amorphous InGaZnO₄ (a-InGaZnO₄), O atom (neighbours Ga at 1.85 Å (which has 4 O), Zn at 1.95 Å (5 O), Ga at 2.00 Å (5 O)), defect-free, quenched sample 6, 1 eV broadening, energy scale calibrated to ZnO's measured peak by r2SCAN with a full core hole (remark: such values missed their lab check; a learned potential made the glass) -> O K-edge absorption onset at a cross section of 0.25 Mb 532.00 eV, O K-edge absorption centroid position in the 528–548 eV window 538.81 eV, energy of the 1st of 3 peaks in the oxygen K-edge X-ray absorption spectrum 534.7 eV, photon energy of O K-edge absorption peak 2 of 3 538.7 eV, position of the 3rd of 3 oxygen K-edge X-ray absorption peaks 543.1 eV
α-cristobalite SiO2(101) with 4.9 single silanols per nm², C atom (in C13H17Hf; bonded to H, 2 C and Hf; one of 8 alike) of the adsorbed product of the step O-H* + Hf(MeCp)2Me(OMe) → O-Hf(MeCp)2Me* + MeOH, coverage 0.61 per nm² by r2SCAN ΔSCF on r2SCAN+rVV10 geometries (remark: its lab check passed, but had no case like this; the product may have lower forms) -> carbon 1s ionisation energy referred to the adsorbate-free surface's vacuum level after calibration against a single measured line 290.01 eV
bare Ru(0001) slab, C atom (bonded to H and 2 C, and to 3 Ru of the surface; one of 2 alike) of intact adsorbed MgCp2, coverage 0.99 per nm² by RPBE ΔSCF on r2SCAN+rVV10 geometries (remark: not checked against measurements; partly dissociated, with a bond stretched by over 18%) -> core-level C 1s binding-energy shift (relative to C bonded to H, 2 C and Mg in gaseous MgCp2, after adding the adsorbate-free surface's work function) -0.10 eV
Mo(110) (clean surface), bis(acetylacetonato)dioxomolybdenum adsorbed on a full inhibitor layer of acetic acid (bound by AcOH → C2H3O* + O* + ½ H2; 3.9 per nm²), 1.54 nm² cell, gas at 10 Pa by transition-state theory on optB88-vdW//r2SCAN+rVV10 (remark: not checked against measurements; with estimated vibrations) -> log₁₀ of the equilibrium fractional surface coverage of the undissociated molecule at 250 °C, reactions excluded 0.0